First-principles data

DFT-PBEsol predicts that the (11-20) surface of gamma-MoC (space group P-6m2) (5.8 Å film) has a vacuum work function of 4.33 eV. When MoC (phase not stated) is measured, the work function is 3.8 eV. DFT-PBEsol gives the (100) surface of Ti2NiSn (space group Ama2) (4.6 Å film) a vacuum work function of 4.33 eV. DFT-PBE predicts that the alpha-Fe(111) surface (film thickness 14.6 Å) has a vacuum work function of 3.97 eV. In experiments on the (111) surface of Fe (Im-3m), the work function is 4.81 eV (bcc, single crystal, (111) face, photoemission). DFT-PBEsol predicts that the IrO2(001) surface (space group P42/mnm, #136) (film thickness 7.9 Å) has a vacuum work function of 5.06 eV. PBE+D3(BJ) predicts that a 2D sheet of ZrSeTe (space group P3m1, #156) (3 ML) (remark: doubtful) has a vacuum work function of 4.87 eV. DFT-PBEsol gives a Te substitutional on I in a sheet of ZrPI (6.25% Te doping) (remark: doubtful) a vacuum work function of 6.28 eV. DFT-PBEsol predicts that the MgPb(100) surface (space group Pmma, #51) (film thickness 13.3 Å) has a vacuum work function of 3.83 eV. DFT-PBE predicts that the B31 NiSi(001) surface (film thickness 11.2 Å) has a vacuum work function of 4.46 eV. Measurements on NiSi (Pnma) find a work function of 4.84 eV (approximate value). DFT-r2SCAN gives the IrCuAl4(11-20) surface (space group R-3m, #166) (film thickness 4.1 Å) a vacuum work function of 4.53 eV. RPBE gives the WMoSi4(100) surface (space group C2/m, #12) (film thickness 15.6 Å) a vacuum work function of 4.35 eV. DFT-PBE predicts that the CoNiB2(110) surface (space group Amm2, #38) (film thickness 5.2 Å) has a vacuum work function of 5.31 eV. DFT-PBEsol gives the Fe2P-type Pd2Si(10-10) surface (film thickness 11.2 Å) a vacuum work function of 4.84 eV. Experiment gives Pd2Si (P-62m) a work function of 5.1 eV. DFT-r2SCAN gives a (110) surface slab of MgTaN2 (≈9-Å-thick layer, film plane {100} in the underlying cubic frame) (remark: doubtful) a vacuum work function of 2.56 eV. optB88-vdW gives a (10-10) film of PtSn (about 7 Å thick, with Pb for the outermost Sn) a vacuum work function of 3.96 eV. DFT-PBEsol predicts that the LiSc2Pt(110) surface (space group Fm-3m, #225) (film thickness 4.6 Å) has a vacuum work function of 3.49 eV. DFT-PBEsol gives the ZnGeN2(10-10) surface (space group R-3m, #166) (film thickness 4.3 Å) a vacuum work function of 4.93 eV.